Simulation summary

When a Pd atom occupying a Mo lattice site in MoP [P-6m2, hexagonal] is calculated with optB86b-vdW on r2SCAN geometries (remark: not checked against measurements), the solution energy of Pd relative to bulk Pd and bulk Mo is 1.69 eV.
When the etch step CF3I(g) → CF3 (near the surface, with no covalent bond to it) + I (on 2 Ni) (CF3I breaking its C-I bond) on bare NiO(100) surface (lateral cell area of 1.38 nm²) is calculated with r2SCAN+rVV10 (remark: not checked against measurements; a structure isn't fully relaxed; no Hubbard U; the product is barely a minimum), the backward reaction barrier is 0.01 eV.
We ran rev-vdW-DF2 on an ordered monolayer of the thiol C2H6S (R-SH → RS* + ½ H2, R = ethyl) on clean Rh(111) (4.6 × 10¹⁴ molecules/cm², 2 per cell) and found that its mean number of surface anchoring bonds is 2.5 per molecule and its average S–Rh bond length (molecule–surface) is 2.38 Å.
When the reaction In-O + NH3 → In-NH2 + H-O of one molecule with one In-O bond in a-In2O3 (at one 2.15 Å bond picked for a low product, with the attacked In bonded to 6 O, and the leaving O to 4 In at angles of 95°, 103° and 124° to the bond, before the molecule comes) is calculated with r2SCAN+rVV10 (remark: a learned potential made the glass), the Bader effective charge of the In being attacked is 1.93 e and the net atomic charge of the leaving O from Bader analysis is -1.26 e.
When the reaction AlH(CH3)2* → AlH(CH3)* + CH3* on Al/Rh-terminated RhAl(110) precovered with 15.8 Rh per nm² (1.01 nm² cell) is calculated with optB88-vdW//rev-vdW-DF2 (remark: the same calculation in rev-vdW-DF2 missed its lab check on clean surfaces' barriers; the barrier may be far too high, as the top wasn't joined to the reactant; no saddle, as the path falls straight to the products), the highest energy on the proposed pathway, relative to the vapour-phase reactant is -2.83 eV.
When the post-reaction complex of the silylation WOF4 + SiHCl3 → WO(SiCl3)F3 + HF in the gas phase (spin singlet) is calculated with ωB97X-D3(BJ), the relative entropy at 298 K and 1 bar (vs. separated reactants) is -148.5 J/(mol K) and the total Hirshfeld charge of the reactant 1 fragment is -0.14 e.
We ran r2SCAN on HSE06 geometries on a pair made of a Zn atom occupying a Ga lattice site and a Cl atom occupying an O lattice site in monoclinic Ga2O3 (charge +1, spin 1/2, on the Ga site with 4 O at a mean 1.84 Å and the O site with 3 Ga at a mean 1.91 Å, about C1 symmetry, nucleus: Ga with 4 O at 1.82 to 1.88 Å, 3.12 Å from the atom with the most spin) and found that its nuclear quadrupole coupling constant (NQCC) of gallium-69 is 21.0 MHz and its ∫(ρ↑ − ρ↓) dV over the atom's Voronoi cell is -0.004 electrons.
We ran rev-vdW-DF2 on SiHI2 adsorbate on tetragonal MoSi2(112) (Si termination) precovered with (CH3)3CN at 2.4 nm⁻² (simulation cell of 1.65 nm² in the surface plane) (remark: this method missed its lab check on clean surfaces) and found that its formation energy referenced to gas-phase HI, SiH4 and H2 is -2.16 eV.
We ran transition-state theory on PBEsol on a single magnesium adatom at the B-type step edge, with its triangular microfacet, on ruthenium (0001) (remark: the same calculation in r2SCAN+rVV10 missed its lab check on barriers) and found that its edge-diffusion jump rate per path along the base of the step at 25 °C is 4.9e+07 s⁻¹, its edge-diffusion jump rate per path along the base of the step at 100 °C is 4.4e+08 s⁻¹, its edge-diffusion jump rate per path along the base of the step at 250 °C is 5.5e+09 s⁻¹ and its edge-diffusion jump rate per path along the base of the step at 400 °C is 2.2e+10 s⁻¹.
We ran harmonic transition-state theory on optB88-vdW//rev-vdW-DF2 on the surface reaction Si3H8(ad) → SiH3SiHSiH3(ad) + H(ad) on the Si termination of tetragonal WSi2(112) in the presence of preadsorbed Si (9.6 atoms per nm²) (simulation cell of 1.24 nm² in the surface plane) (remark: the same calculation in rev-vdW-DF2 missed its lab check on clean surfaces' barriers) and found that its log10(k_f/s⁻¹) at 200 °C is 8.4, its log10(k_f/s⁻¹) at 300 °C is 9.0, its log10(k_f/s⁻¹) at 400 °C is 9.4 and its log10 of the reaction probability per gas-surface collision at 300 °C is -0.6.
When an F atom (bonded to Al of the surface; F-surface Al 1.66 Å) of the adsorbed product of the step WF5* → WF4* + F* (earlier: WF6 dissociates at its bond to F) on pristine (0001) facet of α-phase Al2O3 (surface concentration Γ = 0.73 nm⁻²) is calculated with PBEsol ΔSCF on r2SCAN+rVV10 geometries (remark: not checked against measurements; the product may have lower forms), the E_B(F 1s) − E_B(F 1s, F bonded to W in WF6 gas) is -4.76 eV.
When an O atom (bonded to 2 Ga and 1 Zn; 3.40 Å from the defect) at interstitial H (charge -1; as a hydroxyl; nearest metals Ga at 2.3 Å, Zn at 2.4 Å, Zn at 2.6 Å, Zn at 2.7 Å and Zn at 3.0 Å) in gallium zinc oxide (amorphous, 1 Ga per 2 Zn) is calculated with LAK on r2SCAN geometries (remark: such values missed their lab check; a learned potential made the glass; metals trap two of the electrons, and in HSE06 such forms are almost never as stable as charge +1; includes a lasting rearrangement of the glass), the nuclear quadrupole coupling constant C_Q of ¹⁷O is -3.88 MHz.